DFT-PBEsol predicts that VWCN in P3m1, #156 (+1.6% uniaxial strain along [11-20]) has a DOS near E_F (about ±0.2 eV) of 0.228 states/eV per atom, a Fermi-surface average of v_F of 2.724 10⁵ m/s, a strain energy E_s of 4.296 meV atom⁻¹ and a longitudinal stress in uniaxial tension (+) or compression (−) of 9.131 GPa.
PET-OMat-S (machine-learned potential) gives VCr2Rh9 in P-3m1, #164 an E_f of -0.20 eV per atom.
AM05 gives Hf2ZrIn in P4/mmm, #123 a DOS near E_F (about ±0.2 eV) of 0.830 states/eV per atom and a Fermi-surface average of v_F of 3.584 10⁵ m/s.
TPSS gives Ti2VSi3 in Amm2 (-0.8% biaxial strain in the (100) plane) a DOS near E_F (about ±0.2 eV) of 0.601 states/eV per atom.